Calculated properties

Hg2ZnS3 (Cc) was studied in r2SCAN+rVV10, where its mass density equals 6.70 g/cm^3, its decomposition energy ΔE$_d$ (compound minus competing phases) equals 35 meV/atom and its energy of cohesion equals 2.52 eV/atom.
the (10$\bar{1}$1) GaTi$_4$N$_3$ surface (P6$_3$/mmc) was studied in r2SCAN, where its γ$_{surf}$ equals 2.08 J m-2.